Calculated properties

At the PBEsol level, the band of the Si-O stretch of OH bonded to Si (the lower in wavenumber of 2 such; one mode per cell) on α-quartz SiO2(0001) with a geminal silanol density of 9.7 nm⁻² (A_cell = 1.4 nm²) shows a mean length of the stretching bonds of 1.648 Å.